Task: estimate the DFT (PBEsol) result for Sr4AlGa5 (space group Amm2) (remark: doubtful: the cell and its end members may not have kept one structure).
Answer: ΔH<sub>mix</sub> relative to Sr<sub>2</sub>Ga<sub>3</sub> (Cmcm) and Sr<sub>2</sub>Al<sub>3</sub> (Cmcm) -4.673 meV per atom